At the HSE06 hybrid DFT level, ordered MgAl1.5In1.5 [C222] shows a K0 of 51 GPa. According to PET-MAD-S 1.6 (machine-learned potential), LiTaN2 [I-42d] has a shear modulus (VRH average) of 43.09 GPa, a modulus of elasticity (Hill average) of 110.0 GPa, an elastic modulus C11 of 107.5 GPa, an elastic modulus C12 of 53.43 GPa, an elastic modulus C13 of 69.93 GPa and an elastic modulus C33 of 156.7 GPa. At the r2SCAN meta-GGA level, ZnAl4Sb4S [R3m] (+1.12% shear strain between [0001] and [1-100]) (remark: without LO-TO splitting) shows a highest phonon wavenumber at q = 0 (without LO–TO splitting) of 438 cm-1. At the DFT (PBEsol) level, Sr4Sb2O [I4mm] (-1% uniaxial strain along [001]) shows a V/N of 30 Å3/atom.